First-principles data

With GGA-PBEsol, we obtain for K2ThSnSeS3 (Pm) a static relative permittivity of 25.6.

With Stillinger-Weber (force field), we obtain for Zn2Hg2SSeTe2 (Cmm2) a min. optical phonon freq. at Γ (imag. as negative) of 53.89 cm⁻¹.

With GGA-PBEsol, we obtain for Li3PTe4 (I-43m) (remark: without LO-TO splitting) a highest-frequency Γ mode without LO–TO splitting of 326 cm⁻¹.

Calculations on Ge$_{2}$TeS$_{2}$Se (Cm) with optB88-vdW yield a CBM effective mass of 0.48 m_e.